Computed values

Formula, Symmetry, Case, Functional, Remark, Result
trigonal SnAl2CdO6, P-3m1, "silver substitutional on cadmium, 1-in-4 replacement", LAK, doubtful: it includes the strain energy of another functional's geometry, substitution energy 2.94 eV
hexagonal GaTi4C2S, P-6m2, "neutral sulfur vacancy defect, supercell size: 32 atoms", r2SCAN, -, density of states within about 0.4 eV of the Fermi level 0.363 states/eV per atom
trigonal Bi3In4Au3, P3m1, -, PET-MAD-S 1.6 (machine-learned potential), -, lowest optical phonon at the zone centre (negative if imaginary) 12.18 cm⁻¹
trigonal Ta2Zr2Se7S, P-3m1, middle pair, vdW-DF3-opt1, -, density of states within about 0.4 eV of the Fermi level 0.390 states/eV per atom